Within GW (G₀W₀@r²SCAN), Cd6S2Se3Te in Cm (+1.6% biaxial strain in the (001) plane, other dimensions held) is found to have a computed smallest valence-to-conduction band gap at the same k-point of 1.252 eV.

Within HSE06+D3, hexagonal Kr in P63/mmc, no. 194 (under uniaxial strain of +1% in the [1-100] direction) is found to have a CBM effective mass of 0.53 m_e. As measured, unstrained Kr (solid, Fm-3m) has an electron mass of 0.5 m_e (from Wannier series of methyl iodide impurity, impurity absorption spectra).

hexagonal YCsO2 in P63/mmc, no. 194 was studied in GGA-PBEsol, where its formation energy from the elements equals -2.5 eV per atom.

Within GW (G₀W₀@r²SCAN), rhombohedral AgLi2InF6 in R3, no. 146 is found to have a computed smallest valence-to-conduction band gap at the same k-point of 5.614 eV.

Within GGA-PBEsol, orthorhombic NiAuZn10 in Imm2, no. 44 is found to have an average volume per atom of 14 Å³ per atom.

Within PET-OMAD-S (machine-learned potential), Pb2SeTe in Fd-3m is found to have an average volume per atom of 31 Å³ per atom.

Mg4La4Al3CdIn4 in P-43m was studied in GAM, where its formation energy from the elements equals -0.1 eV per atom.

Within GGA-PBEsol, tetragonal BiSbO4 in I41/amd, no. 141 (remark: doubtful) is found to have a CBM effective mass of 0.89 m_e.

Within HSE, orthorhombic CrWTiHf2N5 in Imm2, no. 44 (remark: doubtful) is found to have a largest local magnetic moment (spin contribution) of 2.558 μ_B.

orthorhombic NiCuPt in Imma, no. 74 (at a pressure of 4.5 GPa) was studied in HSE, where its net spin moment equals 0.2 μ_B/atom.

Within LAK, Mg3ZnSn2Si2O12 in P1 (remark: doubtful: the cell isn't fully relaxed) is found to have a hole eff. mass (directional harmonic avg.) of 2.749 m_e.

Within MN12-SX, hexagonal LaInGa in P63/mmc, no. 194 is found to have a DOS within ~0.2 eV of E_F of 0.437 states/eV per atom.

Within GGA-PBEsol, cubic Ti4CuTe8 in F-43m, no. 216 is found to have an average volume per atom of 26 Å³ per atom.

monoclinic Pb3STeSe in C2/m, no. 12 was studied in HSE, where its average volume per atom equals 30 Å³ per atom.

Within MACE-MPA-0 (machine-learned potential), tetragonal Ni7AlGe2 in I4/mmm, no. 139 (biaxially strained by +0.75% in the (001) plane) is found to have an average volume per atom of 13 Å³ per atom.

Within HSE, tetragonal Sr4PbTe5 in I4/mmm, no. 139 is found to have a computed bandgap energy of 1.9 eV.

Ga2AsSb in R3m (+1% biaxial strain in the (10-10) plane) was studied in GGA-PBEsol, where its average volume per atom equals 26 Å³ per atom.

Within r²SCAN+rVV10, trigonal LaNiO6Cl in P312, no. 149 (remark: not the ground state; doubtful) is found to have a hole eff. mass (directional harmonic avg.) of 4.196 m_e.

Within MACE-MPA-0 (machine-learned potential), rhombohedral ZnFeCr3AlSe8 in R3m, no. 160 (remark: not the ground state) is found to have a B_0 of 67 GPa.

Within LDA, tetragonal Ca2TaO4 in I4/mmm, no. 139 is found to have a formation energy from the elements of -3.3 eV per atom.

rhombohedral In2AsPO6 in R3m, no. 160 was studied in r²SCAN (remark: doubtful), where its hole eff. mass (directional harmonic avg.) equals 5.974 m_e.

Within BEEF-vdW, monoclinic Mg8Pt4Pd2LiZn in P2/m, no. 10 is found to have a formation energy from the elements of -0.7 eV per atom.

Within GGA-PBEsol, rhombohedral TaMoCN in R-3m, no. 166 is found to have a formation energy from the elements of -0.5 eV per atom.

orthorhombic Th4N2Sb2SO in C222, no. 21 was studied in r²SCAN, where its formation energy from the elements equals -2.0 eV per atom.